hydroxylated ZnO(101̄0) surface of wurtzite with 3.0 terminal OH, 3.0 bridging OH and 3.0 H₂O molecules per nm², surface Zn atom (bonded to 3 O, and to 3 F of the adsorbate; 1.5 Å below the adsorbate-free surface's top heavy atom) beside reacted MoF6 (turned into F6MoO (with O from the slab, on Zn)), adsorbed at an areal density of 0.75/nm² / PBEsol ΔSCF on r2SCAN+rVV10 geometries (remark: its lab check passed, but had no case like this; other products may be lower) / E_B(Zn 2p3/2) − E_B(substrate Zn 2p3/2) 0.18 eV
W(110), with half a layer of O in threefold hollows (2×1), Zn atom (in C2H5Zn; bonded to C, and to 3 W of the surface) of the adsorbed product of the step ZnEt2 → ZnEt* + Et*, coverage 0.88 per nm² / PBEsol ΔSCF on r2SCAN+rVV10 geometries (remark: not checked against measurements; the product may have lower forms) / work-function-corrected Zn 2p3/2 core-level shift relative to Zn bonded to 2 C in gaseous ZnEt2 (adsorbate-free surface Φ added) -1.87 eV